DFT results

Compound	Space group	Method	Result
AlZn2Au2MgSc2	P-4m2	r²SCAN	plasma energy ħω_p 4.82 eV; Fermi-surface rms average of vF 7.56 ×10⁵ m/s; product of resistivity and mean free path 17.2 ×10⁻¹⁶ Ω m²; lowest free-carrier plasma energy 4.45 eV; maximum plasma energy ħω_p 5.00 eV; resistivity scaling figure of merit ρλ for the best axis 16.0 ×10⁻¹⁶ Ω m²
MnFe3S4	P-43m	r²SCAN	average net Bader charge per Mn atom 0.92 e; average net Bader charge per Fe atom 0.99 e; average net Bader charge per S atom -0.97 e